Task: estimate the DD-r²SCAN result for Se on O's site in monoclinic HfO2 [P21/c] (on the O site with 4 Hf neighbours at a mean 2.20 Å, net spin 0 μB at charge +4 and 1 μB at charge +3, in a metastable form at charge +3) (remark: it has rearranged away from the named sites; one charge is never the lowest (negative U); an unsure charge correction; the host also self-traps holes; such values missed their lab check).
Answer: vertical emission energy if radiative (hole capture at charge +3) 0.76 eV and vertical photoionization energy (hole release from charge +4) 5.08 eV